Calculated properties

At the r2SCAN+rVV10 level, HgGeTe2 (R-3m) shows a formation energy of -0.05 eV per atom. According to DFT (r2SCAN), Tl5Au2Tc (P4/nmm) has a formation energy of 0.04 eV per atom. At the DFT (r2SCAN) level, AlIr2Fe2Mn2B2 (Cmmm) (remark: the magnetic order is undecided) shows a largest atomic moment of 3.40 μB, a magnetisation of 1.30 T, a size of the spin polarisation at Fermi level of 86 % and a lead of parallel spins over the best other order of 0.0 meV per magnetic atom. According to DFT (r2SCAN), Cr11Ta4Ti2Si (P-3m1) has a bulk modulus of 243 GPa. At the DFT (r2SCAN) level, Nb2FeCo (P4/nmm) shows a volume of 14.8 Å³ per atom. According to DFT (r2SCAN), MoSi3 (Pbcm) has a density of 5.08 g/cm³, an energy above competing phases of 139 meV/atom, a cohesive energy of 5.12 eV/atom and a states at Fermi level of 0.23 per eV per atom. At the DFT (r2SCAN) level, MgCa2S3 (P-3m1) shows a density of 2.63 g/cm³, an energy above competing phases of 27 meV/atom and a cohesive energy of 4.62 eV/atom. At the DFT (r2SCAN) level, AgCaTe2 (C2/m) shows a density of 5.28 g/cm³, an energy above competing phases of 91 meV/atom and a cohesive energy of 3.28 eV/atom.